Calculated properties

formula  space group  method  result
Cu3Au-type MnZn₃  -  r2SCAN  density 7.54 g/cm3; energy relative to competing phases -20 meV per atom; atomization energy per atom 2.01 eV/atom; DOS at the Fermi level 0.37 per eV per atom
monoclinic CaO₁₁Ti₅  P2₁/c  r2SCAN  calculated lowest direct bandgap 3.20 eV